Crystal, Symmetry, System, Theory, Remark, Result
intermetallic Mg₂In₉Bi, "P4/mmm, tetragonal", "calcium atom occupying a magnesium lattice site, 1 in every 4 substituted", mBEEF, -, DOS near E_F (about ±0.4 eV) 0.428 states/eV per atom
ordered Sn₀.₄Si₀.₁Ge₀.₅, "Cm, monoclinic", "neutral silicon on the germanium site (site 5 of 5), 30-atom supercell, referenced to the pure elements", LDA, -, defect formation energy 0.1 eV
Mg4Ir2GeSi, P-6m2, -, PBEsol, -, DOS near E_F (about ±0.4 eV) 0.278 states/eV per atom
intermetallic YTi₂Al₄, "I4/mmm, tetragonal", "neutral interstitial nitrogen atom, simulation box of 28 atoms", HSE06, -, DOS near E_F (about ±0.4 eV) 0.553 states/eV per atom
YSc5N6, P4/mmm, "Hf substituting for Sc (site 2 of 3), 1 in 20", AM05, doubtful: it includes the strain energy of another functional's geometry, substitution energy E_sub -1.0 eV
Co₅Si (cobalt silicide), "P4/mmm, tetragonal", -, PET-OMat-S (machine-learned potential), without LO-TO splitting, maximum zone-center phonon frequency (no LO-TO splitting) 363 cm^-1
SnCl2, C2/m, "neutral Cu interstitial, 27-atom cell", rVV10, -, total spin moment per cell 1 μ_B; maximum site-projected spin moment 0.157 μ_B
Ba2SiS5, Cm, -, AM05, doubtful: it includes the strain energy of another functional's geometry, formation enthalpy -1.3 eV atom⁻¹
Sc2In3N5, R3m, "(11-20) surface, 7.0 Å film", HISS, -, theoretical band-gap energy 2.4 eV
DyCu4In, F-43m, "Sn substituting for In, 1 in 4", PBEsol, -, unit-cell parameter a 7.138 Å; average nearest-neighbor distance at the 16-coordinate dopant site 3.005 Å; relative change in volume per atom 0.405 %
AuCoS2, P2/c, -, PBEsol, -, atomic volume 16 Å³ per atom
Ag2In, -, "(101) film, about 8 Å thick ({610} on the underlying cubic axes), with Au for the outermost In", HISS, -, theoretical band-gap energy 0.0 eV
AcLaSeTe₃Tl₂, "Pm, monoclinic", -, SevenNet-l3i5 (machine-learned potential), -, formation enthalpy -1.2 eV atom⁻¹
SSeSn, "P6₃mc, hexagonal", "neutral selenium vacancy, 24-atom supercell, referenced to the pure elements", LDA, -, defect formation energy 1.4 eV
CrTaC₂ (chromium tantalum carbide), "P4/mmm, tetragonal", "(110) surface plane, 6.5 Å slab", HSE06, -, theoretical band-gap energy 0.0 eV
intermetallic La₃AlTl₃Sn₂, "Cm, monoclinic", -, optB88-vdW, -, DOS near E_F (about ±0.4 eV) 0.376 states/eV per atom
LuH2O2Cl, P21/m, "neutral Lu vacancy, 24-atom cell", PBEsol, -, total spin moment per cell 3 μ_B; maximum site-projected spin moment 1.016 μ_B
Sr₃CaCu₂Sb₂ (strontium calcium copper antimonide), "P4̄m2, tetragonal", -, r²SCAN, doubtful, effective mass of electrons 0.17 mₑ
L10 VIr, P4/mmm, "Pb substituting for Ir, 1 in 16", HSE06, -, DOS near E_F (about ±0.4 eV) 0.555 states/eV per atom
Al, -, "(0001) slab, thickness ~14 Å, Ag replacing the outermost Al atoms", rMS-RPBEl, doubtful, DOS near E_F (about ±0.2 eV) 0.483 states/eV per atom
intermetallic Pt₂Al, "I4/mmm, tetragonal", "neutral interstitial oxygen atom, Al-rich case, periodic cell with 27 atoms", rMS-RPBEl, doubtful: it includes the strain energy of another functional's geometry, defect formation energy 1.0 eV
InGa₄AlSb₆ (indium gallium aluminum antimonide), "P2, monoclinic", "tellurium atom occupying an antimony lattice site (next to 1 Al, 2 Ga and 1 In), 1 in every 24 substituted", PBEsol, doubtful, substitution energy E_sub -0.1 eV
Ta2ZnCl6, C2/m, -, LDA, doubtful: it includes the strain energy of another functional's geometry, formation enthalpy -1.3 eV atom⁻¹
intermetallic SrNi₂In₂, -, "(001) slab, roughly 10 angstroms thick, using the ordered phase's crystallographic axes, outermost indium atoms replaced by thallium", HSE06, -, theoretical band-gap energy 0.0 eV